Within DFT-r2SCAN, sodium interstitial at a perfect basal screw dislocation with b = 1/3⟨11-20⟩ in hexagonal GaN [P6₃mc] (Burgers vector 1/3⟨11-20⟩, line along ⟨11-20⟩, core structure: shuffle set, in the middle of a six-membered ring, one defect per 12.7 Å of line) (remark: this method missed its lab check in Si; the core shifts or is rebuilt, so it depends on the defects' spacing) is found to have a defect–dislocation binding energy at EF = EV + 0.16 eV, positive for attraction of 0.73 eV and a defect–dislocation binding energy at EF = EV + 2.15 eV, positive for attraction of 1.93 eV.
The gallium vacancy in the antimony core of the 30° Shockley partial in cubic GaSb [F-43m] (Burgers vector 1/6⟨112⟩, line along ⟨110⟩, glide plane (111), core structure: glide set, with its core atoms paired along the line, one defect per 17.3 Å of line) was studied in DFT-r2SCAN (remark: this method missed its lab check in Si; includes the potential of a charged line, which depends on the cell), where its defect–dislocation binding energy at EF = EV + 0.09 eV, positive for attraction equals 0.98 eV and its defect–dislocation binding energy at EF = EV + 0.36 eV, positive for attraction equals 0.84 eV.
Si-site Ti at the 30° C-core Shockley partial in cubic SiC [F-43m] (Burgers vector 1/6⟨112⟩, line along ⟨110⟩, glide plane (111), core structure: glide set, with its core atoms paired along the line, one defect per 12.3 Å of line) was studied in HSE06 on r²SCAN geometries (remark: the same calculation in r2SCAN missed its lab check in Si), where its binding energy to the dislocation in charge state 0 (positive = attractive) equals 0.75 eV.
Within DFT-r2SCAN, In-site Ge at the 30° P-core Shockley partial in cubic InP [F-43m] (Burgers vector 1/6⟨112⟩, line along ⟨110⟩, glide plane (111), core structure: glide set, with its core atoms paired along the line, one defect per 16.7 Å of line) (remark: this method missed its lab check in Si; includes the potential of a charged line, which depends on the cell) is found to have a defect–dislocation binding energy at EF = EV + 0.49 eV, positive for attraction of 0.17 eV and a defect–dislocation binding energy at EF = EV + 0.99 eV, positive for attraction of 0.57 eV.
Within HSE06 on r²SCAN geometries, Bi on As's site at the perfect screw dislocation in GaAs [F-43m] (Burgers vector 1/2⟨110⟩, line along ⟨110⟩, core structure: glide set, reconstructed with a double period, one defect per 16.0 Å of line) (remark: the same calculation in r2SCAN missed its lab check in Si) is found to have a defect–dislocation binding energy at EF = EV + 0.17 eV, positive for attraction of 0.51 eV and a defect–dislocation binding energy at EF = EV + 1.16 eV, positive for attraction of 0.56 eV.
Within HSE06 on r²SCAN geometries, Ag_i at the core of the undissociated screw dislocation in cubic Ge [Fd-3m] (Burgers vector 1/2⟨110⟩, line along ⟨110⟩, core structure: glide set, reconstructed with a double period, one defect per 16.1 Å of line) (remark: the same calculation in r2SCAN missed its lab check in Si; the clean core has a lower form, which was corrected for; an electronic state is unsure) is found to have a defect–dislocation binding energy at EF = EV + 0.17 eV, positive for attraction of 1.27 eV and a defect–dislocation binding energy at EF = EV + 0.42 eV, positive for attraction of 1.27 eV.
Within DFT-r2SCAN, Al-site Ge at a c-type TSD in hexagonal AlN [P6₃mc] (b = [0001], line direction [0001], lowest-energy core found, one defect every 10.0 Å along the line) (remark: this method missed its lab check in Si) is found to have a binding energy to the dislocation in charge state +1 (positive = attractive) of 0.39 eV, a binding energy to the dislocation in charge state 0 (positive = attractive) of 2.63 eV and a binding energy to the dislocation in charge state -1 (positive = attractive) of 4.16 eV.
Within DFT-r2SCAN, substitutional Zr on the Si site at the 30° Shockley partial dislocation in cubic Si [Fd-3m] (Burgers vector 1/6⟨112⟩, line along ⟨110⟩, glide plane (111), core structure: glide set, with its core atoms paired along the line, one defect per 15.4 Å of line) (remark: this method missed its lab check) is found to have a defect–dislocation binding energy at EF = EV + 0.14 eV, positive for attraction of 1.14 eV and a defect–dislocation binding energy at EF = EV + 0.73 eV, positive for attraction of 1.14 eV.